First-principles data

Calculations on the etch step (*O)2Si(OH)2 + H2O(g) + H2O(g) → (*O)Si(OH)3 + *OH + H2O(g) (H2O breaking the Si-O back bond, with a second H2O as the proton's relay; once the site has reacted with 1 H2O) on SiO2 (amorphous, free surface OH: 1.4 nm⁻²) (Si site, reactant r(Si-O) = 1.61, 1.62, 1.63, 1.63 Å, rupture of the 1.63 Å bond, A_cell = 1.45 nm²) with r2SCAN+rVV10 (remark: one patch of a glass that a learned potential made; one site of one small amorphous model; the surface is metastable, as it has a lower form) yield a slab HOMO energy vs. vacuum before the reaction step of -7.64 eV, a vacuum-aligned LUMO level of the starting slab of -1.88 eV, a vacuum-referenced energy of the slab's highest occupied state after reaction and desorption of any volatile product of -8.17 eV and a slab LUMO energy vs. vacuum after reaction, with any gas-phase product removed of -2.38 eV.

With r2SCAN+rVV10, we obtain for the etch step (*Si)3Si(OCH3) + H2O(g) → (*Si)2Si(OCH3)(OH) + *SiH (H2O breaking the Si-Si back bond) on H-Si(111) surface with each top Si atom singly terminated (lateral cell size: 1.15 nm²) (remark: its k-points omit Γ, so the gap may be too wide) a slab HOMO energy vs. vacuum before the reaction step of -4.88 eV and a vacuum-aligned LUMO level of the starting slab of -3.46 eV.